Calculated properties

Compound	Space group	Case	Theory	Remark	Largest atomic spin magnetic moment [Bohr magnetons]
RhCoPtAl	Pmmm	spins parallel	DFT-PBEsol	doubtful	0.848